DFT results

## methylated amorphous SiO2 with 2.8 Si-CH3/nm² and 1.4 OH/nm² (model of SiOCH), reaction OH* + PhSH → SPh* + H2O (PhSH = benzenethiol), A = 1.45 nm², P = 10 Pa
transition-state theory on rev-vdW-DF2//r2SCAN+rVV10 results
remark: this method missed its lab check on sticking probabilities; one patch of a glass that a learned potential made; the slab may have a lower form
log10 of the net rate per site in s⁻¹, ignoring competing reactions (150 °C): -13.2
log10 of the net rate per site in s⁻¹, ignoring competing reactions (250 °C): -10.9
log10 of the net rate per site in s⁻¹, ignoring competing reactions (350 °C): -9.3
log10 of the net rate per site in s⁻¹, ignoring competing reactions (450 °C): -8.1